Computed values

formula & space group & system & method & result \\
\hline
PbCl4 & I-42m & at 6 GPa & HSE06+D3 & lowest zone-centre optic mode frequency (negative when imaginary) 70.27 cm^-1 \\
Ge$_{2}$CdS$_{2}$Te & P3m1 & - & r2SCAN & atomic volume 23.3 Å^3/atom \\